formula; space group; theory; remark; relative area of the most exposed facet family in the Wulff construction [%]
MgHf₂N₃ (magnesium hafnium nitride); Pnma; r2SCAN meta-GGA; 87% if the elements aren't told apart; 53